Compound & Symmetry & System & Theory & Result \\
\hline
Ti2N & P4_2/mnm, no. 136 & Nb diffusion by exchange with a vacancy, on the Ti sublattice, in a pair with one Ti vacancy & DFT-r2SCAN & magnetic moment of Nb (at the transition state) 0 μB; relaxation volume (at the transition state) -0.2 Å³; shortest Nb-N distance (at the transition state) 2.02 Å; shortest Nb-Ti distance (at the transition state) 2.57 Å \\
AlTi2N & P6_3/mmc, no. 194 & Nb diffusion by exchange with a vacancy, on the Al sublattice, in a pair with one Al vacancy & DFT-r2SCAN & magnetic moment of Nb (at the transition state) 0 μB; relaxation volume (at the transition state) 4.2 Å³; shortest Nb-Ti distance (at the transition state) 2.79 Å; shortest Nb-Al distance (at the transition state) 2.91 Å \\